Calculated properties

Ba2Sr2PbGeS8 (Pm, monoclinic); GGA-PBEsol (remark: doubtful: the cell and its end members may not have kept one structure); energy of mixing from BaSrGeS4 and BaSrPbS4 in the P21/m structure 9.088 meV/atom